{"compound": "O vacancy near the interface of SiO2 on the polar faces of GaN", "system": "0.7 Å into amorphous SiO2 from interface 1 (Ga face, (0001), of GaN), site bonded to 2 Ga + 1 Si", "method": "TASK", "remark": "one site in one model; shallow levels aren't counted", "thermodynamically stable charge state for EF at the GaN valence band maximum [e]": 2, "stable charge state for the Fermi level at the GaN conduction band minimum [e]": -1}
{"compound": "N vacancy with added O near the interface of Al2O3 on GaN(0001)", "system": "1.5 Å inside GaN from interface 1, Al2O3/GaN on the (0001) Ga face", "method": "TASK", "remark": "one site in one model; shallow levels aren't counted", "thermodynamically stable charge state for EF at the GaN valence band maximum [e]": 1, "stable charge state for the Fermi level at the GaN conduction band minimum [e]": -1}
{"compound": "N vacancy in the interfacial region of pseudomorphic Al0.25Ga0.75N on GaN(0001)", "system": "in Al0.25Ga0.75N, 3.5 Å from interface 1 (GaN (0001), Ga face, against Al0.25Ga0.75N), 1 Al + 3 Ga neighbours", "method": "HSE06", "remark": "one site in one model; shallow levels aren't counted", "thermodynamically stable charge state for EF at the GaN valence band maximum [e]": 3, "stable charge state for the Fermi level at the GaN conduction band minimum [e]": 1}
{"compound": "N dangling bond (backed by three Ga) with O in place of the N near the interface of Al2SiO5 on GaN(0001)", "system": "1.2 Å inside GaN from interface 2, Al2SiO5/GaN on the (000-1) N face", "method": "TASK", "remark": "one site in one model; shallow levels aren't counted", "thermodynamically stable charge state for EF at the GaN valence band maximum [e]": 1, "stable charge state for the Fermi level at the GaN conduction band minimum [e]": 0.00}
{"compound": "an N vacancy near the interface of Si3N4 on the polar faces of GaN", "system": "5.5 Å into the amorphous Si3N4 from interface 1, the Ga face, (0001), of GaN against Si3N4, at a site bonded to 3 Si", "method": "r2SCAN", "remark": "one site in one model; shallow levels aren't counted; includes a wider rearrangement of the stack; the defect moves or rebonds away from this site", "thermodynamically stable charge state for EF at the GaN valence band maximum [e]": 1, "stable charge state for the Fermi level at the GaN conduction band minimum [e]": -1}